aqueous [Ti(H2O)6]³⁺, octahedral, doublet by ωB97M-V/SMD//B3LYP-D4 with no outer waters -> Wiberg bond order between Ti and coordinated water 0.42